{"compound": "HgBe5S3Se3", "space_group": "P3m1", "method": "BEEF-vdW", "average volume per atom [A^3/atom]": 17.9}
{"compound": "LaSc2NO2", "space_group": "P-3m1", "method": "r2SCAN", "remark": "without LO-TO splitting", "highest optical phonon frequency at Γ [cm-1]": 564}
{"compound": "La2Cr4Si3GeC2", "space_group": "I4mm", "method": "rev-vdW-DF2", "DOS within ~0.4 eV of EF [states/eV per atom]": 0.745, "spin polarization near the Fermi level [%]": 5.82, "highest spin moment of any atom [μB]": 1.060}
{"compound": "Mg3ZnO4", "space_group": "Pmm2", "system": "at 4 GPa", "method": "PET-OMat-S (machine-learned potential)", "orientation-averaged phonon thermal conductivity at 300 K [W m-1 K-1]": 26.10, "average lattice thermal conductivity of the isotopically pure crystal at 300 K [W m-1 K-1]": 27.09}
{"compound": "Li6AsO5I", "space_group": "F-43m", "method": "PBEsol", "shear modulus (VRH average) [GPa]": 34.14, "Hill Young's modulus EH [GPa]": 85.31, "elastic constant C11 [GPa]": 96.41, "elastic constant C12 [GPa]": 36.84, "elastic constant C44 [GPa]": 37.40}
{"compound": "Ca2Sc6O", "space_group": "Fm-3m", "method": "MACE-MPA-0 (machine-learned potential)", "formation energy per atom [eV per atom]": -0.45}
{"compound": "CsRb2TaTe4", "space_group": "I-42m", "method": "r²SCAN+D3(BJ)", "remark": "without LO-TO splitting", "highest optical phonon frequency at Γ [cm-1]": 212}
{"compound": "TaNb2Mn3", "space_group": "P4/mmm", "method": "r2SCAN", "formation energy per atom [eV per atom]": -0.04}